Calculated properties

Compound; Space group; System; Functional; Result
monoclinic Ag1 O10 S3(100) surface; C2/c; on: cation; r²SCAN; ΔE_ads(H2O) at a metal/metalloid cation site -0.68 eV
orthorhombic Ge1 La1 O5 Rh1; Pbam; -; r²SCAN; compression modulus 175 GPa